DFT results

Crystal & Symmetry & Case & Method & Remark & Result & experimental value \\
\hline
Cu3Pt2 & Pm & neutral N at an interstitial site, Cu-rich case, periodic cell with 30 atoms & SG4 & doubtful: it includes the strain energy of another functional's geometry & formation energy E_f 2.21 eV & - \\
Be2SrPAs (100) surface & I4mm & thickness t = 3.7 Å & HSE03 & doubtful: the cells may differ in a second way, such as a distortion that only some of them made, so their differences needn't come from the stated change & theoretical band gap 1.91 eV & - \\
InCu3 & P6_3/mmc & Sn incorporated on the In sublattice, 1 out of 6 & r2SCAN & - & unit-cell parameter a 5.455 Å; c-axis length 4.315 Å; mean distance between the dopant and its 12 nearest neighbours 2.728 Å; volumetric strain based on volume per atom 0.273 % & - \\
CdPt5P & P4/mmm & neutral Cd-on-P antisite defect, pure-element reservoirs, 28-atom supercell & r2SCAN+SOC & doubtful: it includes the strain energy of another functional's geometry & formation energy E_f 3.38 eV & - \\
AlHfC2 & P4/mmm & neutral Hf vacancy, 32-site supercell & r2SCAN & - & average outward movement of the atoms coordinating the defect site 0.087 Å; largest displacement magnitude among host-lattice atoms 0.096 Å & - \\
In2Pt3 & P6_3/mmc & Sn incorporated on the In sublattice (site 1 of 3), 1 out of 16 & vdW-DF-C09 & doubtful: it includes the strain energy of another functional's geometry & substitutional energy 0.11 eV & - \\
Zn3Hg3S2Se4 & P3m1 & Sb incorporated on the Zn sublattice (site 2 of 3), 1 out of 12 & r2SCAN & - & theoretical HOMO-LUMO gap 0.000 eV & - \\
Zn2Hg3Se2Te3 & Cm & - & M06-SX & - & theoretical band gap 0.47 eV & - \\
NiPt2Ti2ZrGe3 & Cm & - & r2SCAN+rVV10 & - & enthalpy of formation -0.91 eV atom⁻¹ & - \\
Ca2AuBi & Fm-3m & (110) surface, 7.9 Å film & HSE12 & doubtful & WF 3.19 eV & - \\
Hf8B5C3 & I4/mmm & - & v2-sregTM & - & theoretical band gap 0.00 eV & - \\
stannite Cu2HgSiTe4 & I-42m & (100) surface, 12.2 Å film & LDA & doubtful: the gap is so narrow that the bands may be crossed or inverted & theoretical band gap 0.04 eV & - \\
BP & P6_3/mmc & - & r2SCANh & - & theoretical band gap 1.26 eV & BP (F-43m): band gap = 2.0 eV (298 K) \\
ordered Mg0.2Cd0.8S & Cm & P incorporated on the S sublattice (site 2 of 5), 1 out of 15 & GAM & - & highest spin moment of any atom 0.305 μB & - \\
rutile NiF2 & P42/mnm & - & HSE06 & - & theoretical widest band gap in the vicinity of the Fermi level 5.967 eV; theoretical HOMO-LUMO gap 5.967 eV; highest spin moment of any atom 1.798 μB & band gap = 9.0 eV, ordered moment = 2 μB (tetragonal, for Ni, 23 K) \\
TaCoNiAl & F-43m & (110) surface, 4.2 Å film & HSE06 & - & D(E) averaged from about 0.2 eV below to about 0.2 eV above E_F 0.883 states/eV per atom & - \\
GaPd2Sr2 & Fdd2 & - & r2SCAN & doubtful: it includes the strain energy of another functional's geometry & enthalpy of formation -0.71 eV atom⁻¹ & - \\
SnSc5Te5 & C2/m & - & BEEF-vdW & doubtful: it includes the strain energy of another functional's geometry & enthalpy of formation -1.06 eV atom⁻¹ & - \\
In5Ga3PAs7 & Pmm2 & - & r2SCAN & - & unit-cell parameter a 4.181 Å; unit-cell parameter b 8.356 Å; c-axis length 11.87 Å & - \\
Ni2FeGeO6 & R3 & neutral Fe vacancy, 40-site supercell & AM05 & - & D(E) averaged from about 0.4 eV below to about 0.4 eV above E_F 0.482 states/eV per atom; spin polarization near the Fermi level -25.77 %; net spin magnetization integrated over the cell 21.89 μB; highest spin moment of any atom 3.863 μB & - \\
TaBa2As3 (100) surface & Cmcm & thickness t = 6.4 Å & PET-OMAD-S (machine-learned potential) & - & surface energy γ 0.56 J/m^2 & - \\
NaSbS2 & - & (001) film, about 11 Å thick, with Tl for the outermost Na & BEEF-vdW & - & E_vac − E_CBM 3.92 eV & - \\
Rh3Si (101) surface & I4/mcm & thickness t = 6.5 Å & PBEsol & - & WF 5.01 eV & - \\
PdPt3Te7Se & P1 & - & MACE-MPA-0 (machine-learned potential) & - & transverse acoustic velocity v_T in polycrystalline form 1.635 km/s; θ_D^el 188.3 K & - \\